{"formula": "(11-20)-oriented trigonal CrSe2Ti surface", "sg": "P-3m1", "case": "t_film = 7.1 Å", "xc": "DFT-PBE", "DOS(E_F) [states/eV per atom]": 0.470, "near-E_F spin polarization [%]": -1.98, "largest local magnetic moment (spin contribution) [Bohr magnetons]": 3.804}
{"formula": "CoFe", "case": "(110) surface slab, ~12 Å thick, outermost Fe replaced by Ru", "xc": "DFT (r2SCAN)", "DOS(E_F) [states/eV per atom]": 0.396, "near-E_F spin polarization [%]": -20.30, "largest local magnetic moment (spin contribution) [Bohr magnetons]": 3.101}